PBEsol ΔSCF on r²SCAN+rVV10 geometries run on clean RuAl(110), Cl atom (bonded to Al and 2 Ru of the surface; one of 2 alike) of reacted PCl3 (split into P (on Al and Ru) and 3 × Cl (on Al and Ru)), coverage 1.00 per nm² (remark: not checked against measurements; other products may be lower) finished: Cl 2p3/2 binding energy plus the adsorbate-free surface's work function minus the 2p3/2 binding energy of Cl bonded to P in gaseous PCl3 = -2.66 eV
ωB97M-V//ωB97X-D3(BJ) run on gaseous Ga(CF3)2, name: bis(trifluoromethyl)gallium finished: proportion of Ga 4s character in the extra electron's orbital in the optimised anion structure = 36 %, proportion of Ga 4p character in the extra electron's orbital in the optimised anion structure = 35 %, proportion of C 2p character in the extra electron's orbital in the optimised anion structure = 9 %, proportion of F 2p character in the extra electron's orbital in the optimised anion structure = 9 %, proportion of C 2s character in the extra electron's orbital in the optimised anion structure = 7 %, portion of the geometry-optimised anion's extra-electron orbital falling outside the shells occupied in the free atoms = 5 %
HSE06 run on H interstitial near the nitrided SiO2/4H-SiC interface on the polar (0001) and (000-1) faces, 4.9 Å into the 4H-SiC from interface 1, the Si face, (0001), of 4H-SiC against nitrided SiO2, bonded to 1 C + 1 Si at charge +1, bonded to 4 Si at charge -1, Fermi level at the VBM of 4H-SiC, against H2 molecules (remark: one site in one model; not checked against measurements) finished: formation energy (q = +1) = 0.61 eV, formation energy (q = 0) = 2.97 eV
optB88-vdW//rev-vdW-DF2 run on Mo(NH)Br4 adsorbed on the Mo/N-terminated (001) surface of β-Mo2N (remark: the same calculation in rev-vdW-DF2 missed its lab check) finished: formation energy taking Mo(s), HBr(g), NH3(g) and H2(g) as the reference states = -7.48 eV
HSE06 ΔSCF on r²SCAN geometries run on amorphous InZnO_x (In/Zn = 1/1), O atom (neighbours Zn at 1.96 Å (which has 4 O), Zn at 2.03 Å (4 O), In at 2.05 Å (5 O), In at 2.42 Å (3 O); 3.21 Å from the defect) at an O vacancy holding one H (charge -1; as H on metal; the missing O was bonded to 1 In and 3 Zn; nearest metals Zn at 1.8 Å, Zn at 2.1 Å, In at 2.2 Å, Zn at 2.4 Å and Zn at 3.3 Å) (remark: not checked against measurements; a learned potential made the glass; it may ionize in a larger cell; metals trap two of the electrons, and in HSE06 such forms are almost never as stable as charge +1; without the cell's charged background, about 0.2 eV higher per unit of positive charge) finished: ΔBE(O 1s) relative to the O mean in the defect-free film = 0.14 eV
PBEsol + harmonic transition-state theory on rescaled r²SCAN geometries and vibrations run on Pt in Fm-3m, No. 225, O interstitial migration, under 1 bar of O2, as if the solution stayed dilute and no compound formed (remark: the same calculation in r2SCAN missed its lab check on diffusivities; run without spin, though r2SCAN would give the crystal moments) finished: log10 permeability in atoms/(m·s) at 100 °C = -25.7, log10 permeability in atoms/(m·s) at 400 °C = -6.1, log10 permeability in atoms/(m·s) at 800 °C = 3.1
r²SCAN+rVV10//rev-vdW-DF2 run on elementary step Al(CH3)Cl2* + * → Al(CH3)Cl* + Cl* on θ-CuAl2(001) with Al termination (remark: this method puts whole depositions too far uphill) finished: reaction energy for separately adsorbed reactants and products = 0.11 eV
a mean-field microkinetic model on rev-vdW-DF2 (worse than guessing on published processes) run on MoSi2 thermal ALD with alternating MoCl4 and SiH2I2 pulses, MoCl4 first, on Si-terminated tetragonal MoSi2(112), doses: 10 Pa for 2 s then 100 Pa for 10 s, with 5 s purges (remark: this model missed its lab check; some by-products' volatility is assumed; no growth of MoSi2; that may be false, as this functional puts deposition too far uphill; not yet steady) finished: net number of Mo atoms deposited per unit area per cycle at 200 °C = 0.00 atoms/nm², net number of Si atoms deposited per unit area per cycle at 200 °C = 0.00 atoms/nm²
PBE0-D3(BJ) run on gas-phase reaction Y(OtBu)3 + NH3 → Y(NH2)(OtBu)2 + tBuOH (remark: not checked against measurements) finished: enthalpy of reaction at 298 K = 80.0 kJ/mol, ΔS_rxn at 298 K and 1 bar = 24 J/(mol K)
ωB97X-D3(BJ) run on gaseous RuBr(CO)2⁻, singlet, anion of: bromodicarbonylruthenium finished: zero-point energy correction = 0.477 eV, lowest normal-mode frequency (harmonic) = 30 1/cm, highest harmonic frequency = 2022 1/cm
HSE06 run on Al2O3 on 4H-SiC(0001), O atom (bonded to 1 Si at 1.65 Å and 1 Al at 1.93 Å with an angle of 124°; 0.9 Å into the amorphous Al2O3 from the interface at the Si face (0001) of 4H-SiC) in a stack (remark: one small model of the interface) finished: IAO atomic charge of oxygen in the electronic ground state = -0.87 e
LAK on r²SCAN geometries run on amorphous multicomponent oxide with In, Ga and Zn cations in a mole ratio of 5:1:3, In atom (neighbours O at 2.05, 2.13, 2.13, 2.14 and 2.33 Å; nearest metal Zn at 2.89 Å; 2.25 Å from the defect) at an O vacancy (charge +1; the missing O was bonded to 3 In and 1 Zn; nearest metals Zn at 1.9 Å, In at 2.1 Å, In at 2.2 Å, In at 2.8 Å and Zn at 3.0 Å) (remark: a learned potential made the glass; it may ionize in a larger cell; this form is never the stable one in HSE06) finished: Ns↑ − Ns↓ in the atom's PAW sphere = 0.004 electrons, np↑ − np↓ within the atomic PAW sphere = 0.000 electrons, d-projected spin population within the atomic PAW sphere = 0.002 electrons
HSE06-D3//r²SCAN+rVV10 run on pyridine adsorbed on Si(111), with one H on each top Si atom, coverage 0.87 per nm², intact (remark: not checked against measurements) finished: E_slab+ads − E_slab − E_ads,free = -0.40 eV
r²SCAN with HSE06 band edges run on ZrHfO4 in Cmmm, No. 65, C_Zr center (remark: the carriers may be the host's own; a charge may not be stable) finished: max. stable charge state q = 4 e
HSE06-D3(BJ)//r²SCAN+rVV10 run on bare bixbyite In2O3(111), reaction In(acac)2* + Hacac(g) → In(acac)3* + H* (on O) at a top In atom (originally bonded to 5 O), 1.78 nm² cell (remark: not checked against measurements; a state may be metastable; crowded by its periodic images) finished: energy of reaction for ligand uptake = -1.06 eV
LDA on rescaled PBEsol geometries run on NiSi2, B step edge (close-packed, triangular microfacet) on the (111) face, fluorite structure, unreconstructed, terrace ending in a whole Si-Ni-Si layer, one layer high, from the vicinal (221) surface with terraces 11.0 Å wide, third lowest-energy edge termination in PBEsol at midway chemical potentials, whose least coordinated atom is Si with 4 neighbours, with 1 more Si atom per period than the crystal and its terraces would have (remark: the same calculation in r2SCAN+rVV10 missed its lab check) finished: formation energy per step period at the center of the chemical potential range bounded by the pure elements = 1019 meV, step energy per unit length at chemical potentials midway between the pure-element limits = 268.6 meV/Å, step energy per repeat unit under Ni-rich conditions (Δμ_Ni = 0 relative to elemental Ni) = 1364 meV, step energy per repeat unit under Si-rich conditions (Δμ_Si = 0 relative to elemental Si) = 674 meV